Computed values

ordered Ge0.8Si0.2 (space group C2/m), neutral germanium-site vacancy (site 4 of 4), Si-rich environment, 30 atoms per supercell; r2SCAN meta-GGA; energy of formation: 3.07 eV
Zn2CdRb2S4 (space group C2/m), neutral cadmium-site vacancy, relative to the pure elements, supercell of 36 atoms; HSE06 hybrid DFT (remark: doubtful: it includes the strain energy of another functional's geometry); energy of formation: 4.26 eV
FeGaAl (space group I4mm), neutral Fe-on-Ga antisite, 27-atom cell, from the pure elements; r2SCAN meta-GGA (remark: doubtful: the cell, or its vacuum, may be too small for this result); energy of formation: 0.45 eV
Ir4LaB4 (space group P42/n), neutral boron-site vacancy, relative to the pure elements, supercell of 36 atoms; PET-OMat-S (machine-learned potential); energy of formation: 1.27 eV
Cu10ZrSc (space group Pmmm), neutral boron interstitial defect, relative to the pure elements, supercell of 24 atoms; PET-OMAD-S (machine-learned potential); energy of formation: 0.19 eV
Ga2Te2BrI (space group Cm), neutral tellurium on the iodine site, relative to the pure elements, supercell of 36 atoms; vdW-DF2 (remark: doubtful: it includes the strain energy of another functional's geometry); energy of formation: 1.52 eV
Ga5CoU (space group P4/mmm), neutral uranium on the cobalt site, relative to the pure elements, supercell of 28 atoms; r2SCAN meta-GGA (remark: doubtful: it includes the strain energy of another functional's geometry); energy of formation: 3.87 eV
Ga2SrB2O7 (space group Cmcm), neutral native gallium interstitial, relative to the pure elements, supercell of 48 atoms; PBEsol+D3(BJ) (remark: doubtful: it includes the strain energy of another functional's geometry); energy of formation: 4.22 eV
Zn5Hg2Se2Te5 (space group P1), neutral selenium-site vacancy (next to 1 Hg and 3 Zn), relative to the pure elements, supercell of 28 atoms; PET-OMat-S (machine-learned potential) (remark: doubtful: a label or description may not fit the structure that was computed); energy of formation: 1.57 eV
Ba4As2ClI (space group P2/m), neutral chlorine on the arsenic site (site 1 of 2), relative to the pure elements, supercell of 32 atoms; r2SCAN meta-GGA; energy of formation: -0.63 eV
InPd4Ca2Sb3 (space group P-4m2), neutral indium on the antimony site (4-fold site), relative to the pure elements, supercell of 30 atoms; rev-vdW-DF2 (remark: doubtful: it includes the strain energy of another functional's geometry); energy of formation: -0.16 eV
RhIr2Cr (space group P4/mmm), neutral iridium on the chromium site, relative to the pure elements, supercell of 32 atoms; r²SCAN+rVV10; energy of formation: 0.98 eV